| Formula | Space group | System | Method | Remark | Result |
|---|---|---|---|---|---|
| m-zirconia | - | Cl atom occupying an O lattice site complexed with an O-site vacancy, charge -2, spin 1/2, on the O site with 4 Zr at a mean 2.21 Å and the O site with 3 Zr at a mean 2.09 Å, about C1 symmetry, nucleus: Cl with 3 Zr at 2.41 to 2.59 Å and 3 O at 2.67 to 2.73 Å, part of the defect, 4.38 Å from the atom with the most spin | r2SCAN on HSE06 geometries | the isotropic part lacks core polarization; in a test radical the isotropic part was over 25% off the all-electron value | ³⁵Cl isotropic hyperfine coupling constant 0.51 MHz; A_aniso(³⁵Cl) (A∥ = A_iso + 2A_aniso) 0.30 MHz |
| SiCl surface species on ScSi(010) with Sc and Si in the topmost layer (axis lengths c < a < b) | - | - | r2SCAN+rVV10//rev-vdW-DF2 | the same calculation in rev-vdW-DF2 missed its lab check; a bond is so stretched that an adsorbate may be little more than its pieces | reaction energy to form it from the gases SiH4, HCl and H2 -1.97 eV |
| Br_Ir in Ir(100) (site depth 1.8 Å) | - | structural relaxation displaces bromine from the site | rev-vdW-DF2 | the real surface reconstructs, unlike this one; metastable, as the impurity lies over 1 eV lower away from the site | Br height above the topmost atoms of the clean surface -0.68 Å; Br off-centering distance 1.14 Å; distance from the bromine atom to its nearest iridium neighbor 2.39 Å; q_Bader(Br) 0.03 e; max. host atom displacement 0.35 Å |
| SiGe (F-43m) with B on 3.12% of the Si sites (7.3×10²⁰ cm⁻³) | - | ordered alloy, periodic array of neutral dopants, at the undoped r2SCAN lattice, no spin-orbit coupling | LAK on r2SCAN geometries | not checked against measurements | depth of the Fermi level below the VBM (pristine host, same hole density, compensating jellium) 0.289 eV |
| HfZrO4 | Pc | Li migration by the interstitial mechanism, an ordered alloy, path: the lowest for long-range travel along one line, charge +1 | DFT-r2SCAN | a rival form or path lies close; not checked against measurements | pressure derivative of the migration barrier, dE_m/dP 0.0 Å³; dE_m/dε for in-plane biaxial strain, (001) plane (ε > 0 in tension) -5 meV/%; slope of the hopping barrier versus tensile strain for uniaxial loading along [100] -9 meV/% |
| the gas-phase reaction SiH3OCH(CH2N(CH3)2)(CH3) → SiHOCH(CH2N(CH3)2)(CH3) + H2 | - | - | transition-state theory on PBE0-D3(BJ) with Lindemann falloff | the same calculation in ωB97M-V missed its lab check on main-group rates | log10(k_uni/s⁻¹) at 300 °C, 100 Pa N2 buffer gas -9.1 |
| gas-phase dissociation Htriaz → triaz + H | - | parent molecule: 1,3-diisopropyltriazene, triaz: the neutral radical of the 1,3-diisopropyltriazenido ligand | ωB97M-V//ωB97X-D3(BJ) | not checked against measurements | energy required to break the bond at T = 0 K 3.92 eV |
| the aqueous cleavage of the B-O bond of B(OH)2-OSi(OH)3 (a cluster model of borosilicate glass) by H2SO4 | - | 3 further explicit waters, etchant at 1 mol/L, its parts already together, associative path | r2SCAN-D4/SMD//B3LYP-D4 | this method missed its lab check | ΔG‡ at 25 °C (maximum rise in G from the reactants or any prior minimum) 55.8 kJ/mol; log10 of the Eyring rate constant per bond (s⁻¹) at 25 °C and 1 M preassociated etchant 3.0 |
| gas-phase ligand-exchange reaction ScCl3 + SiH(CH3)3 → ScHCl2 + SiCl(CH3)3 | - | - | ωB97X-D3(BJ) | - | length of the newly formed Sc–H bond in the first product 1.79 Å; Sc–H Mayer bond order in the first product (new bond) 0.96; partial atomic charge (Hirshfeld) on Sc in product 1 0.71 e; length of the newly formed Si–Cl bond in the second product 2.08 Å; MBO of the newly formed Si–Cl bond in product 2 1.09; q(Si) (Hirshfeld, second product) 0.39 e |
| hexagonal lanthanum oxide | - | La-site vacancy complexed with interstitial H, most stable geometry for each charge state | DD-r2SCAN | not checked against measurements | relaxation volume for q = -2, E_F at the VBM 5.7 Å³; relaxation volume in charge state -2 with the Fermi level at the conduction band minimum 4.7 Å³; ∂E^f/∂ε_biax, (001) plane, tensile ε > 0, q = -2, E_F = VBM -82 meV/%; strain derivative of the defect formation energy for uniaxial stress along [100] (tensile strain positive), charge state -2, E_F at the VBM, minimum over defect orientations -21 meV/%; max ∂E_form/∂ε for [100] uniaxial stress, tension positive, maximum taken over orientations, charge state q = -2, ε_F = VBM -4 meV/% |
| a-InGaZnO (In:Ga:Zn = 1:2:1) | - | O atom (bonded to 1 In and 2 Ga at 1.85 to 2.14 Å), melt-quench model no. 1, without defects | LAK on r2SCAN geometries | such values missed their lab check; a learned potential made the glass | ¹⁷O QCC (C_Q) 5.66 MHz |
| ruthenium (Ru) | P6_3/mmc | random substitution of ruthenium by aluminum, 12.0 defects per 100 lattice sites | r2SCAN on PBEsol geometries | - | estimated relative weight of Ru states in the Fermi-level PDOS 100 %; estimated relative weight of Al states in the Fermi-level PDOS 0.0 % |
| the gas-phase dissociative ionization e⁻ + WF5(OEt) → WF4(OEt) + F⁺ + 2 e⁻ | - | - | B2GP-PLYP-D3(BJ)//ωB97X-D3(BJ) | not checked against measurements | E_th (thermochemical, 0 K) 22.40 eV |
| fragmentation of adsorbed WCl5 into adsorbed WCl4 and one chlorine adatom on the Si-terminated (112) face of tetragonal WSi2 with silicon predeposited at an areal density of 14.5 atoms/nm² | - | surface cell area 1.24 nm² | r2SCAN+rVV10//rev-vdW-DF2 | this method puts whole depositions too far uphill; the surface itself rearranges; an adsorbed state may be short-lived; the search may have missed a lower arrangement of the layer | reaction energy with each species adsorbed separately -0.74 eV |
| electron-attachment-induced C2H4 loss from gas-phase Fe(C2H4)(CO)3 giving Fe(CO)3⁻ | - | - | ωB97M-V//ωB97X-D3(BJ) | not checked against measurements; a ground state's spin is unsure | E_th (thermochemical, 0 K) -0.24 eV |
| Si2CN4 | Aea2 | Ge on C's site, with the pure elements as reservoirs | rev-vdW-DF2 with HSE06 band edges | not converged with the cell's size; not checked against measurements | midgap formation energy 3.04 eV; most stable charge state with the Fermi level at midgap -1 e |
| surface reaction Mo(HF)(NH)F2(ads) → Mo(NH)F2(ads) + HF(ads) on Mo/N-terminated β-Mo2N(001) | - | - | rev-vdW-DF2 | - | breaking Mo-F bond distance at the TS 2.88 Å; magnitude of the imaginary frequency at the transition state in the rigid-slab approximation 92 cm⁻¹; net charge on the adsorbate at the saddle point (Bader partitioning) -0.91 e; ZPE(TS) − ZPE(reactant state) -0.05 eV |
| an isolated pair of neutral Zn and Te atoms | - | lowest electronic state found, positive if the Te end is positive | scalar-relativistic r2SCAN | - | dipole moment at R = 1.3 Å -1.07 D; dipole moment at R = 1.4 Å -1.53 D; dipole moment at R = 1.5 Å -1.94 D; dipole moment at R = 1.6 Å -2.30 D; dipole moment at R = 1.8 Å -2.95 D; dipole moment at R = 2 Å -3.49 D |
| amorphous InGaZnO4 (cooled at 270 K/ps) | - | O atom (bonded to 2 In and 1 Ga; 3.02 Å from the defect) at an O vacancy (charge 0; the missing O was bonded to 2 In and 1 Zn; nearest metals Zn at 1.7 Å, In at 1.8 Å, In at 2.3 Å, Ga at 3.2 Å and Ga at 3.2 Å) | HSE06 on r2SCAN geometries | such values missed their lab check; a learned potential made the glass | ¹⁷O QCC (C_Q) 5.22 MHz |
| corundum (alumina) | - | In atom occupying an Al lattice site, charge +1, spin 1/2, about C1 symmetry, nucleus: Al with 6 O at 1.82 to 2.00 Å, 1.86 Å from the atom with the most spin | PBEsol on HSE06 geometries | the isotropic part lacks core polarization | isotropic component of the aluminum-27 hyperfine interaction -15.6 MHz; ²⁷Al anisotropic hyperfine constant b (A∥ = a + 2b) 0.43 MHz |
| O_i in an amorphous-SiO2 stack bounded by W(110) electrodes, with 1.8 more O atoms per nm² | - | interface 2, 2.0 Å from the electrode's surface plane, 8.8×10¹³ /cm² | DFT-r2SCAN | one site in one model; not checked against measurements | ΔE_f at the gate-electrode Fermi level, O2 molecules as reference -4.12 eV |
| the gas-phase oxidative addition MoCl4 + NH3 → MoH(NH2)Cl4 | - | - | transition-state theory with Eckart tunneling on ωB97M-V//ωB97X-D3(BJ) | this method missed its lab check on rates; needs a change of spin, so may be far slower; may be far slower at low pressure | base-10 logarithm of the high-pressure-limit probability of reaction per collision on the singlet potential energy surface at 100 °C -29.9; base-10 logarithm of the high-pressure-limit probability of reaction per collision on the singlet potential energy surface at 200 °C -24.6; base-10 logarithm of the high-pressure-limit probability of reaction per collision on the singlet potential energy surface at 300 °C -21.1; base-10 logarithm of the high-pressure-limit probability of reaction per collision on the singlet potential energy surface at 400 °C -18.5 |
| GaCl3-adsorbed hydroxylated m-HfO2 (-111) surface, 2.3 bridging and 2.3 terminal OH groups/nm² | - | 0.76 intact molecules per nm² | HSE06-D3//r2SCAN+rVV10 | not checked against measurements; counts from the monomer, though the vapour can be largely dimers | adsorption energy, defined as E(adsorbate/surface) − E(surface) − E(free adsorbate) -2.86 eV |
| amorphous-phase Si2N2O | - | reaction Si-O + HCl → Si-Cl + H-O of one molecule with one Si-O bond, scission of a representative 1.64 Å bond, with 1 O and 3 N around the attacked silicon and 2 Si subtending 126° at the leaving oxygen | r2SCAN+rVV10 | this method missed its lab check on reaction energies; a learned potential made the glass; other bonds change too | reaction free energy (25 °C, 1 bar of each gas) 1.76 eV; reaction free energy (400 °C, 1 bar of each gas) 2.35 eV; reaction free energy (900 °C, 1 bar of each gas) 3.11 eV |